Within hybrid DFT (HSE06), a neutral Hᵢ center in PdV₂ (Fd3̄m) (supercell of 24 atoms) is found to have a D(E) averaged from about 0.4 eV below to about 0.4 eV above EF of 0.639 states/eV per atom.

Within r²SCAN+D3(BJ), an As_S center (next to 3 Pt) in Pt₂ZrS₂Se₄ (P3m1) (As doping level: 25%) is found to have a D(E) averaged from about 0.4 eV below to about 0.4 eV above EF of 0.216 states/eV per atom.

Within DFT (r2SCAN), a neutral As_P center (next to 1 As and 4 Mo) in ordered MoP₁.₅As₀.₅ (Cm) (supercell of 36 atoms) is found to have a D(E) averaged from about 0.4 eV below to about 0.4 eV above EF of 0.173 states/eV per atom.

Within DFT-PBEsol, Au₇Cu₂ (P3̄1m) is found to have a D(E) averaged from about 0.4 eV below to about 0.4 eV above EF of 0.268 states/eV per atom.

Within DFT (LDA), Zr2Nb2Fe4As3P (Pm) is found to have a D(E) averaged from about 0.4 eV below to about 0.4 eV above EF of 0.737 states/eV per atom.

Within hybrid DFT (HSE06), Pt3Al (P4/mbm) is found to have a D(E) averaged from about 0.4 eV below to about 0.4 eV above EF of 0.408 states/eV per atom.

Within DFT-PBEsol, a Cr_Mn center in MnSrP (P4/nmm) (1 out of 8) is found to have a D(E) averaged from about 0.4 eV below to about 0.4 eV above EF of 0.692 states/eV per atom, a spin polarization around the Fermi energy of -21.81 %, a cell spin magnetic moment of 12.41 Bohr magnetons and a largest local spin magnetic moment μ_spin of 1.607 Bohr magnetons.

Within TM, FeRuBa₂O₆ (Fm3̄m) (remark: not the ground state) is found to have a D(E) averaged from about 0.4 eV below to about 0.4 eV above EF of 0.448 states/eV per atom, a spin polarization around the Fermi energy of 58.25 % and a largest local spin magnetic moment μ_spin of 3.728 Bohr magnetons.

Within r²SCAN+SOC, a neutral v_C center (next to 3 Ti and 3 W) in WTi₄C₄N (R3̄m) (supercell of 40 atoms) is found to have a D(E) averaged from about 0.4 eV below to about 0.4 eV above EF of 0.295 states/eV per atom.

Pb substituting for Ge (site 1 of 5) in Ti4GaGe7 (C2) (1 in 28) was studied in WC, where its D(E) averaged from about 0.4 eV below to about 0.4 eV above EF equals 0.310 states/eV per atom.

Within DFT (r2SCAN), Bi₂La₈Sb₃AsTe₂ (P1̄) is found to have a D(E) averaged from about 0.4 eV below to about 0.4 eV above EF of 0.337 states/eV per atom and an energy relative to the composition-weighted average of La₄BiAs₂Te and La₄BiSb₂Te in their P1̄ forms of -1.494 meV/atom.

Within hybrid DFT (HSE06), an O_N center (site 3 of 4) in W₅Ti₂C₃N₄ (P3m1) (O doping level: 25%) is found to have a D(E) averaged from about 0.4 eV below to about 0.4 eV above EF of 0.245 states/eV per atom.

Pt substituting for Ni in FeCo4Ni4 (I4/mmm) (1 in 12) was studied in DFT (r2SCAN), where its D(E) averaged from about 0.4 eV below to about 0.4 eV above EF equals 0.935 states/eV per atom, its spin polarization around the Fermi energy equals -71.16 %, its cell spin magnetic moment equals 38.83 Bohr magnetons and its largest local spin magnetic moment μ_spin equals 3.033 Bohr magnetons.

Within DFT (r2SCAN), a Ni_Fe center in Al₃FeSi₂ (Pbcn) (1 out of 4) is found to have a D(E) averaged from about 0.4 eV below to about 0.4 eV above EF of 0.218 states/eV per atom.

Within DFT (r2SCAN), Ta₁₂SbAs₁₇P₆ (Cm) is found to have a D(E) averaged from about 0.4 eV below to about 0.4 eV above EF of 0.128 states/eV per atom.

A neutral Nb-on-Ru antisite (next to 1 Nb, 3 Ta and 4 Ti) in Ti3Ta2NbRu6 (P-3m1) (36-atom cell) was studied in DFT-PBEsol, where its D(E) averaged from about 0.4 eV below to about 0.4 eV above EF equals 0.830 states/eV per atom.